DFT results

According to RPBE on rescaled r2SCAN geometries, a neutral nitrogen vacancy in trigonal Ta$_2$N in P$\bar{3}$1m, no. 162 (most stable N vacancy, N chemical potential set to that of the pure element) (remark: not checked against measurements) has an E$_f$ of 2.59 eV.